Computed values

compound; space group; case; functional; remark; result
C (carbon); Fd-3m, #227; palladium substitutional (PdC), charge -1, spin 3/2, about Td symmetry, nucleus: C with 4 C at 1.52 to 1.55 Å, 3.93 Å from the atom with the most spin, mean of 12 alike; DD-PBE0 on HSE06 geometries; -; "¹³C Fermi contact term a 12.7 MHz; b(¹³C) (where A∥ = a + 2b) 1.19 MHz; site spin magnetisation (Voronoi-cell integration) 0.029 electrons"
3C-silicon carbide; F-43m, #216; copper atom occupying a silicon lattice site (CuSi), 3C polytype, charge 0, spin 3/2, about Td symmetry, nucleus: C with 4 Si at 1.88 to 1.89 Å, 4.76 Å from the atom with the most spin, mean of 12 alike; r2SCAN on HSE06 geometries; in a test radical the isotropic part was over 25% off the all-electron value; "¹³C Fermi contact term a 4.73 MHz; b(¹³C) (where A∥ = a + 2b) 1.44 MHz"